Simulation summary

crystal & case & theory & remark & result \\
\hline
reaction Rh(C2H4)2(acac)* → Rh(CH3C(O)CHC(CH2)O)(C2H4)2* + H* on Rh(111) precovered with 10.2 O per nm² & 1.57 nm² cell, acac: acetylacetonate & harmonic transition-state theory on optB88-vdW//rev-vdW-DF2 & the same calculation in rev-vdW-DF2 missed its lab check on clean surfaces' barriers; includes a transfer of charge that depends on the cell, and is probably overstated; may be too fast, as any rise to the separated fragments isn't counted & log10 k_fwd (s⁻¹) at 200 °C -0.3; log10 k_fwd (s⁻¹) at 300 °C 1.9; log10 k_fwd (s⁻¹) at 400 °C 3.5 \\
Si2H6* → 2 SiH3* on the Si-terminated HfSi(210) surface (b < c < a) & - & harmonic transition-state theory on optB88-vdW//rev-vdW-DF2 & the same calculation in rev-vdW-DF2 missed its lab check on barriers; an adsorbate has partly split & log10 k_fwd (s⁻¹) at 200 °C 7.1; log10 k_fwd (s⁻¹) at 300 °C 8.1; log10 k_fwd (s⁻¹) at 400 °C 8.9 \\
splitting of chemisorbed SiBrI into adsorbed SiI and a bromine adatom on Si-terminated Mo5Si3(110) & - & harmonic transition-state theory on optB88-vdW//rev-vdW-DF2 & the same calculation in rev-vdW-DF2 missed its lab check on barriers & log10 k_fwd (s⁻¹) at 200 °C 6.2; log10 k_fwd (s⁻¹) at 300 °C 7.3; log10 k_fwd (s⁻¹) at 400 °C 8.1; lg(k_rev/s⁻¹) at 300 °C, site-normalised, unit coverages 3.5 \\
the reaction SiCl4* → SiCl3* + Cl* on Ru/Si-terminated CsCl-type RuSi(110) precovered with 12.3 F per nm² & 0.97 nm² cell & harmonic transition-state theory on optB88-vdW//rev-vdW-DF2 & the same calculation in rev-vdW-DF2 missed its lab check on clean surfaces' barriers; the surface itself rearranges; the layer rearranges into a lower form than its reference; an adsorbed state may be short-lived; the layer has a lower arrangement that the search missed; counts from the reactant's rearranged layer; the top may be too high, as its layer is in a higher form than the reactant's; may include a further rebuilding of the surface; only an estimate, as no saddle converged; DFT didn't follow the whole path & log10 k_fwd (s⁻¹) at 200 °C -27.8; log10 k_fwd (s⁻¹) at 300 °C -21.1; log10 k_fwd (s⁻¹) at 400 °C -16.4 \\
Si3H8* + Cl* → SiH3SiH2SiH2* + HCl* on NbSi2(10-12) (Si termination, precovered with 9.1 Cl per nm²) & lateral cell area: 1.53 nm² & harmonic transition-state theory on r2SCAN+rVV10//rev-vdW-DF2 & the same calculation in rev-vdW-DF2 missed its lab check on clean surfaces' barriers; the surface itself rearranges; an adsorbed state may be short-lived; it may split as it lands; the layer rearranges into a higher form than its reference, and a lower one may exist; the layer has a lower arrangement that the search missed; the barrier may be too high, as the path starts above the reactants' lowest state; the search may have missed a lower arrangement of the layer; may include a further rebuilding of the surface & log10 of the forward rate coefficient in s⁻¹ per surface site at 200 °C, for unit coverages of the reactants -16.2; log10 of the forward rate coefficient in s⁻¹ per surface site at 300 °C, for unit coverages of the reactants -11.4; log10 of the forward rate coefficient in s⁻¹ per surface site at 400 °C, for unit coverages of the reactants -8.0 \\
reaction ZrCpCl3* + Al(CH3)3* → Al(CH3)3Cl* + ZrCpCl2* on Al-terminated D023-ZrAl3(110) & - & harmonic transition-state theory on RPBE//rev-vdW-DF2 & only an estimate, as no saddle converged & log10 of the forward rate coefficient in s⁻¹ per surface site at 200 °C, for unit coverages of the reactants 4.5; log10 of the forward rate coefficient in s⁻¹ per surface site at 300 °C, for unit coverages of the reactants 5.9; log10 of the forward rate coefficient in s⁻¹ per surface site at 400 °C, for unit coverages of the reactants 6.9; lg(k_rev/s⁻¹) at 300 °C, site-normalised, unit coverages 2.4 \\
reaction SiCl4* → SiCl3* + Cl* on Si-terminated CoSi2(111) precovered with 3.4 (EtCp) per nm² & lateral cell area: 1.49 nm² & harmonic transition-state theory on r2SCAN+rVV10//rev-vdW-DF2 & the same calculation in rev-vdW-DF2 missed its lab check on clean surfaces' barriers; the layer has a lower arrangement that the search missed; the barrier may be too low, as DFT didn't follow the whole path; may be too fast, as any rise to the separated fragments isn't counted & log10 k_fwd (s⁻¹) at 200 °C -7.6; log10 k_fwd (s⁻¹) at 300 °C -4.0; log10 k_fwd (s⁻¹) at 400 °C -1.4; log10(sr) at 300 °C, with sr the reactive sticking coefficient without blocking by the layer -16.6 \\
surface reaction HF(a) → F(a) + H(a) on Si-terminated ZrSi2(021), indexed with c < a < b & - & harmonic transition-state theory on r2SCAN+rVV10//rev-vdW-DF2 & the same calculation in rev-vdW-DF2 missed its lab check on barriers & log10 k_fwd (s⁻¹) at 200 °C 13.0; log10 k_fwd (s⁻¹) at 300 °C 13.1; log10 k_fwd (s⁻¹) at 400 °C 13.0; lg(k_rev/s⁻¹) at 300 °C, site-normalised, unit coverages -2.2; log10 of the reactive sticking coefficient at 300 °C 0.0 \\
the reaction AlI3* → AlI2* + I* on Al/Ni-terminated NiAl(110) precovered with 1.2 iPr-amd per nm² & 1.64 nm² cell, iPr-amd: N,N'-diisopropylacetamidinate & harmonic transition-state theory on RPBE//rev-vdW-DF2 & a bond is so stretched that an adsorbate may be little more than its pieces; an adsorbed state may be short-lived; it may split as it lands; no saddle was found on the path; may be too fast, as any rise to the separated fragments isn't counted; the reactant is unbound in this method, so this means little & log10 k_fwd (s⁻¹) at 200 °C 13.0; log10 k_fwd (s⁻¹) at 300 °C 13.1; log10 k_fwd (s⁻¹) at 400 °C 13.1 \\
Ir(acac)(ads) + H(ads) → Ir(ads) + Hacac(ads) on Ir(211) & Hacac: acetylacetone (enol), acac: acetylacetonate & harmonic transition-state theory on rev-vdW-DF2 & this method missed its lab check on barriers; the saddle is only one stage's, and another may be higher; DFT didn't follow the whole path & log10 of the forward rate coefficient in s⁻¹ per surface site at 200 °C, for unit coverages of the reactants -0.9; log10 of the forward rate coefficient in s⁻¹ per surface site at 300 °C, for unit coverages of the reactants 1.6; log10 of the forward rate coefficient in s⁻¹ per surface site at 400 °C, for unit coverages of the reactants 3.3; lg(k_rev/s⁻¹) at 300 °C, site-normalised, unit coverages 6.7 \\
H2O* → OH* + H* on Ru(10-15) precovered with 5.9 C2H5/nm² & lateral cell area: 1.35 nm² & harmonic transition-state theory on RPBE//rev-vdW-DF2 & the layer has a lower arrangement that the search missed; the search may have missed a lower arrangement of the layer; the reactant is unbound in this method, so this means little & log10 k_fwd (s⁻¹) at 200 °C 2.6; log10 k_fwd (s⁻¹) at 300 °C 4.2; log10 k_fwd (s⁻¹) at 400 °C 5.3 \\
MoO2Br2* dissociation into MoOBr2* and O* on the Si-terminated (112) surface of tetragonal MoSi2 with 5.6 preadsorbed I atoms per nm² & lateral cell area: 1.24 nm² & harmonic transition-state theory on RPBE//rev-vdW-DF2 & the surface itself rearranges; the layer rearranges into a higher form than its reference, and a lower one may exist; the barrier may be too high, as the path starts above the reactants' lowest state; the search may have missed a lower arrangement of the layer; may be too fast, as any rise to the separated fragments isn't counted; the reactant is unbound in this method, so this means little & log10 k_fwd (s⁻¹) at 200 °C 0.1; log10 k_fwd (s⁻¹) at 300 °C 2.4; log10 k_fwd (s⁻¹) at 400 °C 4.0 \\